{"compound": "glassy InGaZnO4", "system": "O atom (bonded to 3 In and 1 Ga; 3.23 Å from the defect) at an O vacancy holding one H (charge -1; as H on metal; the missing O was bonded to 1 In, 1 Ga and 1 Zn; nearest metals In at 1.9 Å, Ga at 2.1 Å, Zn at 2.1 Å, Ga at 2.8 Å and Ga at 3.2 Å)", "method": "HSE06 on r²SCAN geometries", "remark": "such values missed their lab check; a learned potential made the glass; it may ionize in a larger cell; metals trap two of the electrons, and in HSE06 such forms are almost never as stable as charge +1", "¹⁷O quadrupolar coupling constant C_Q [MHz]": 2.43}